[r2SCAN+rVV10] pristine Ir(111), surface Ir atom (bonded to 9 Ir, and to Al of the adsorbate; level with the adsorbate-free surface's top heavy atom; one of 2 alike) beside the adsorbed product of the step AlMe2(OiPr) → AlMe(OiPr)* + Me*, coverage 0.98 per nm² (remark: the product may have lower forms): shortest Ir–Ir bond = 2.68 angstrom, maximum bond distance r_max(Ir–Ir) = 2.79 angstrom, bond length between surface Ir and adsorbate Al = 2.54 angstrom